{"compound": "rhombohedral MgCN2", "space_group": "No. 166", "system": "n-type carriers", "method": "r²SCAN+SOC", "maximum PF/τ at 300 K [×10¹⁰ W/(m K² s)]": 15, "maximum PF/τ at 600 K [×10¹⁰ W/(m K² s)]": 41, "maximum PF/τ at 900 K [×10¹⁰ W/(m K² s)]": 72}